Task: estimate the r2SCAN with semicore states result for an In atom (bonded to 5 O at 2.02 to 2.26 Å) (the higher in coupling of 2 such) in amorphous InGaZnO₄ quenched at 3 K/ps (defect-free, quenched sample 5) (remark: such values missed their lab check, which had only other elements; a learned potential made the glass; the sign means little, as η is near 1).
Answer: C_Q (e²qQ/h) of ¹¹⁵In -206 MHz